Task: estimate the DFT-LDA result for a neutral Ti antisite on the Ru site in Ti₆RuCu₅ [P4mm, no. 99] (48-site supercell, all Δμ = 0 relative to the elemental phases) (remark: doubtful: it includes the strain energy of another functional's geometry).
Answer: formation enthalpy 0.6 eV

Task: estimate the PET-OMat-S (machine-learned potential) result for Ta2Ti2Mo5 [Fmm2].
Answer: atomic volume 16 Å3/atom

Task: estimate the GGA-PBEsol result for Mg₂NbIr [F4̄3m, no. 216].
Answer: calculated minimum direct band gap 0.410 eV

Q: What does HSE give for a neutral Zn monovacancy (site 1 of 3) in CdHg₃Zn₄Te₈ [Pmm2, no. 25] (cell size N_atoms = 32)?
A: The calculated widest DOS gap near the Fermi level EF is 1.015 eV and the calculated HOMO-LUMO gap is 0.000 eV.

Task: estimate the GGA-PBEsol result for the (001) facet of Pd₃AsSe [C2/m, no. 12] (6.4 Å thick).
Answer: surface energy σ 0.3 J m⁻²

Q: What does HSE give for the (110) facet of Fe₂IrAl₃ [P4/mmm, no. 123] (8.2 Å thick) (remark: doubtful: it includes the strain energy of another functional's geometry)?
A: The surface energy σ is 1.5 J m⁻².

Q: What does r²SCAN give for the (110) facet of Pd₂Ni [Immm, no. 71] (10.8 Å thick)?
A: The nearest-neighbor distance averaged over all atoms is 2.600 Å, the separation of the film's two opposite outermost atomic planes is 8.740 Å and the shortest nearest-neighbor distance is 2.593 Å.

Q: What does GGA-PBEsol give for Zn₁₁CdS₂Se₁₀ [R3, no. 146] (far configuration) (remark: doubtful: the reference from which the result counts may be unsound)?
A: The energy of the pair relative to the two isolated defects is 0.044 eV.

Task: estimate the HSE result for the (100) surface of LaPdAuSn2 [P4/nmm] (4.6 Å film).
Answer: WF 4.2 eV

Q: What does GGA-PBEsol give for the (100) facet of FePtPdNi [I4̄m2, no. 119] (7.6 Å thick)?
A: The WF is 5.0 eV.

Q: What does BLYP give for AuAsTe₄ [C2/m, no. 12]?
A: The density of states N(E) averaged over approximately EF ± 0.2 eV is 0.512 states/eV per atom.

Task: estimate the r2SCAN+rVV10 result for the (100) facet of NbMo₄ [I4/m, no. 87] (3.5 Å thick).
Answer: surface energy σ 3.3 J m⁻²